{"formula": "L12 Ni3Sn", "sg": "Pm-3m", "experiment": "Ni3Sn (LT, P63/mmc): formation enthalpy = -99.6 kJ/mol (298 K, nominal composition Ni0.74Sn0.26, tin solution calorimetry)", "xc": "SevenNet-0 (machine-learned potential)", "formation energy [eV per atom]": -0.20}
{"formula": "cubic Ga₃MgO", "sg": "Pm3̄m, No. 221", "xc": "hybrid DFT (HSE06)", "formation energy [eV per atom]": -0.11}
{"formula": "rhombohedral ordered InP₀.₇₅As₀.₂₅", "sg": "R3m, No. 160", "xc": "DFT-PBEsol", "formation energy [eV per atom]": -0.20}
{"formula": "hexagonal SrO", "sg": "P6₃/mmc, No. 194", "case": "wurtzite-type initial configuration", "experiment": "SrO (Fm-3m): formation enthalpy = -3.07 eV/atom (298 K)", "xc": "RPA@r2SCAN", "formation energy [eV per atom]": -2.94}
{"formula": "orthorhombic NiCuPt₁₀", "sg": "Imm2, No. 44", "xc": "PET-OMat-S (machine-learned potential)", "formation energy [eV per atom]": 0.01}
{"formula": "Sc3Cu2Zn", "sg": "P4/mmm", "xc": "AM05", "formation energy [eV per atom]": -0.28}
{"formula": "α-Bi₂SeO₅", "experiment": "formation enthalpy = -884.5 kJ/mol, or -1.146 eV/atom (polycrystal, 298.15 K, decomposition equilibrium)", "xc": "r2SCAN+D3(BJ)", "formation energy [eV per atom]": -1.23}
{"formula": "tetragonal Pb₃SnLa₄O₄", "sg": "I4mm, No. 107", "xc": "MACE-MPA-0 (machine-learned potential)", "formation energy [eV per atom]": -2.24}
{"formula": "VTe2", "sg": "P-6m2", "xc": "r2SCAN+rVV10", "formation energy [eV per atom]": -0.40}
{"formula": "VFe2", "sg": "I4/mmm", "xc": "RPA@PBEsol", "remark": "doubtful: it includes the strain energy of another functional's geometry", "formation energy [eV per atom]": -0.15}
{"formula": "CaIn2TiO6", "sg": "R3", "xc": "MACE-MPA-0+D3(BJ) (machine-learned potential)", "formation energy [eV per atom]": -2.50}
{"formula": "tetragonal SnPd₆Ta", "sg": "P4/mmm, No. 123", "xc": "BEEF-vdW", "formation energy [eV per atom]": -0.45}
{"formula": "trigonal NiSbTe", "sg": "P3m1, No. 156", "xc": "r2SCAN+rVV10", "formation energy [eV per atom]": -0.20}
{"formula": "tetragonal SnAuCa₂", "sg": "P4/mmm, No. 123", "xc": "r2SCAN+SOC", "formation energy [eV per atom]": -0.77}
{"formula": "rhombohedral ordered Mg₀.₅Cd₀.₅Se", "sg": "R3m, No. 160", "xc": "DFT-PBEsol", "formation energy [eV per atom]": -0.88}
{"formula": "triclinic InSnRbF₆", "sg": "P1, No. 1", "xc": "WC", "remark": "doubtful: it includes the strain energy of another functional's geometry", "formation energy [eV per atom]": -2.47}
{"formula": "rhombohedral Ir₃Sc₄", "sg": "R3̄m, No. 166", "xc": "r2SCAN+SOC", "formation energy [eV per atom]": -1.00}
{"formula": "rhombohedral Mg₂PH", "sg": "R3̄m, No. 166", "xc": "RPA@r2SCAN", "formation energy [eV per atom]": -0.57}
{"formula": "orthorhombic V₂GaInAs₄", "sg": "Amm2, No. 38", "xc": "DFT-PBEsol", "formation energy [eV per atom]": 0.06}
{"formula": "Be2Zn3CdTe6", "sg": "P1", "xc": "DFT-PBEsol", "formation energy [eV per atom]": -0.37}
{"formula": "TiVRuC", "sg": "P-3m1", "xc": "r2SCAN+SOC", "formation energy [eV per atom]": -0.57}
{"formula": "tetragonal Cu₂PtPd₅", "sg": "I4/mmm, No. 139", "xc": "PET-OMat-S (machine-learned potential)", "formation energy [eV per atom]": -0.09}
{"formula": "cubic Lu₃MgC", "sg": "Pm3̄m, No. 221", "xc": "DFT-PBEsol", "formation energy [eV per atom]": -0.23}
{"formula": "KLiSe", "sg": "P-6m2", "xc": "RPA@r2SCAN", "remark": "doubtful: it includes the strain energy of another functional's geometry", "formation energy [eV per atom]": -1.35}